Computed values

Compound	System	Method	Remark	Result
AlN (wurtzite), Zn content 25% and Ta content 12.5% of cation sites	cell relaxed to zero stress, single Al30Zn12Ta6N48 SQS, all units switched together via the layered hexagonal phase	r²SCAN	not checked against measurements	ΔEsw (switching barrier) 172.6 meV per formula unit; energy difference between the reversed and initial states at fixed dopant positions -5.5 meV per formula unit; Psp (half the switching charge along c) 127.2 μC/cm²
wurtzite AlN with La on 16.7% of the cation sites	(0001) film at -2% biaxial strain, one quasi-random Al40La8N48 cell, lowest unconstrained path found for polarization reversal in 48 formula units	r²SCAN+rVV10	not checked against measurements	ΔEsw (switching barrier) 42.1 meV per formula unit
wz-AlN with a cation-site Lu concentration of 16.7%	biaxially strained (+1%) (0001) film, single Al40Lu8N48 SQS, coherent polarization reversal through the layered hexagonal phase	LDA	not checked against measurements	ΔEsw (switching barrier) 275.8 meV per formula unit; energy difference between the reversed and initial states at fixed dopant positions 2.1 meV per formula unit; Psp (half the switching charge along c) 116.8 μC/cm²
wurtzite GaN with Ca on 6.25% of the cation sites and compensating vacancies on 2.08% of the N sites	cell relaxed to zero stress, single Ga45Ca3N47 SQS, all units switched together via the layered hexagonal phase	r²SCAN	not checked against measurements	ΔEsw (switching barrier) 411.6 meV per formula unit; energy difference between the reversed and initial states at fixed dopant positions 1.2 meV per formula unit; Psp (half the switching charge along c) 125.3 μC/cm²